Simulation summary

Bi₃Ba₁₀Sb₃ (P-62m, #189) by r2SCAN+rVV10 -> stiffness matrix element C11 65.5 GPa, stiffness matrix element C12 19.5 GPa, stiffness matrix element C13 14.7 GPa, stiffness matrix element C33 34.1 GPa, stiffness matrix element C44 10.0 GPa
AuAg₂Ba₅ (C2/c, #15) by r2SCAN -> n(Ba 5p) per atom summed over filled states 6.0, occupied Ba 5p band centre relative to EF -14.64 eV, n(Ag 4d) per atom summed over filled states 9.9, occupied Ag 4d band centre relative to EF -4.90 eV, n(Au 5d) per atom summed over filled states 9.8, occupied Au 5d band centre relative to EF -5.00 eV
Pd₄TiSc₃ (I4/mmm, #139) by r2SCAN -> stiffness matrix element C11 173 GPa, stiffness matrix element C12 94.1 GPa, stiffness matrix element C13 112 GPa, stiffness matrix element C33 160 GPa, stiffness matrix element C44 43.9 GPa, stiffness matrix element C66 27.8 GPa
ordered Hg₀.₅Cd₀.₅Te₀.₅S₀.₅ (R3m, #160) by r2SCAN+rVV10 -> EFG Vzz (Cd) 2.42 ×10²¹ V/m², asymmetry parameter η of the Cd EFG tensor 0.00, EFG Vzz (Te) 3.37 ×10²¹ V/m², asymmetry parameter η of the Te EFG tensor 0.00, EFG Vzz (S) 0.36 ×10²¹ V/m², asymmetry parameter η of the S EFG tensor 0.00